Calculations on a C atom (in CHO2; bonded to H and 2 O) of reacted HCOOH (split into CHO2 (on Sn) and H (on O)) on bare rutile SnO2(110) (coverage 0.78 per nm²) with r²SCAN ΔSCF on r²SCAN+rVV10 geometries (remark: not checked against measurements; other products may be lower) yield an initial-state part of the C 1s shift (relative to C bonded to H and 2 O in gaseous HCOOH) of 1.76 eV. With r²SCAN ΔSCF on r²SCAN+rVV10 geometries, we obtain for a C atom (in C2H5S; bonded to 2 H, C and S) of reacted EtSH (split into C2H5S (on La) and H (on O)) on bare hexagonal La2O3(0001) (coverage 0.83 per nm²) (remark: not checked against measurements; other products may be lower) an initial-state part of the C 1s shift (relative to C bonded to 2 H, C and S in gaseous EtSH) of -0.60 eV. With r²SCAN ΔSCF on r²SCAN+rVV10 geometries, we obtain for a C atom (in C4H12N2Si; bonded to 3 H and N; one of 4 alike) of reacted SiH2(NMe2)2 (split into C4H12N2Si (on Ir and O), H (on O) and H (on Ir)) on Ir(111), with a quarter layer of O in fcc hollows (2×2) (coverage 0.98 per nm²) (remark: not checked against measurements; other products may be lower) an initial-state part of the C 1s shift (relative to C bonded to 3 H and N in gaseous SiH2(NMe2)2, after adding the adsorbate-free surface's work function) of 1.63 eV. With r²SCAN ΔSCF on r²SCAN+rVV10 geometries, we obtain for a C atom (in C4H12N2Sb; bonded to 3 H and N; 1.2 Å above the adsorbate-free surface's top heavy atom) of the adsorbed product of the step O-H* + Sb(NMe2)3 → O-Sb(NMe2)2* + HNMe2 on hydroxylated monoclinic HfO2(-111), with 2.3 terminal OH and 2.3 bridging OH per nm² (coverage 0.76 per nm²) (remark: not checked against measurements; the product may have lower forms) an initial-state part of the C 1s shift (relative to C bonded to 3 H and N in gaseous Sb(NMe2)3) of 0.67 eV. With r²SCAN ΔSCF on r²SCAN+rVV10 geometries, we obtain for a C atom (in a molecule with no bond to the surface; bonded to 2 H, N and C; one of 4 alike) of intact adsorbed Hf(NEtMe)4 on a-SiO$_2$ (4.1 Si-CH$_3$/nm²) (coverage 0.69 × 10¹⁴ cm⁻²) (remark: not checked against measurements; one small patch, and a learned potential made the glass) an initial-state part of the C 1s shift (relative to C bonded to 2 H, N and C in gaseous Hf(NEtMe)4) of -0.09 eV. With r²SCAN ΔSCF on r²SCAN+rVV10 geometries, we obtain for a C atom (bonded to 2 H, C and Si) of intact adsorbed Si(nPr)(OMe)3 on pristine Mo(110) (coverage 0.65 × 10¹⁴ cm⁻²) (remark: not checked against measurements; at best metastable, as a reacted form is lower) an initial-state part of the C 1s shift (relative to C bonded to 2 H, C and Si in gaseous Si(nPr)(OMe)3, after adding the adsorbate-free surface's work function) of 2.32 eV. With r²SCAN ΔSCF on r²SCAN+rVV10 geometries, we obtain for a C atom (bonded to H, 2 C and Ru; one of 4 alike) of intact adsorbed Ru(EtCp)2 on pristine Cu(100) (coverage 0.99 × 10¹⁴ cm⁻²) (remark: not checked against measurements; partly dissociated, with a bond stretched by over 18%) an initial-state part of the C 1s shift (relative to C bonded to H, 2 C and Ru in gaseous Ru(EtCp)2, a mean over 4 such atoms, after adding the adsorbate-free surface's work function) of 1.76 eV. With r²SCAN ΔSCF on r²SCAN+rVV10 geometries, we obtain for a C atom (bonded to 2 H and 2 C; one of 2 alike) of intact adsorbed (benzene)(1,3-cyclohexadiene)ruthenium on bare Co(0001) (coverage 1.19 per nm²) (remark: not checked against measurements; partly dissociated, with a bond stretched by over 18%) an initial-state part of the C 1s shift (relative to C bonded to 2 H and 2 C in gaseous Ru(C6H6)(chd), after adding the adsorbate-free surface's work function) of 1.81 eV. Calculations on a C atom (in C2H5Ga; bonded to 2 H, C and Ga) of reacted GaEt3 (split into C2H5Ga (on Ta), C2H5 (on Ta), C2H4 (on Ta) and H (on Ta)) on bare Ta(110) (coverage 0.81 per nm²) with r²SCAN ΔSCF on r²SCAN+rVV10 geometries (remark: not checked against measurements; other products may be lower) yield an initial-state part of the C 1s shift (relative to C bonded to 2 H, C and Ga in gaseous GaEt3, after adding the adsorbate-free surface's work function) of 1.26 eV. With r²SCAN ΔSCF on r²SCAN+rVV10 geometries, we obtain for a C atom (bonded to 3 H and C; one of 2 alike) of intact adsorbed acetylacetone (enol) on TiN(100) (clean surface) (coverage 0.86 × 10¹⁴ cm⁻²) (remark: not checked against measurements) an initial-state part of the C 1s shift (relative to C bonded to 3 H and C in gaseous Hacac, a mean over 2 such atoms, after adding the adsorbate-free surface's work function) of -1.00 eV.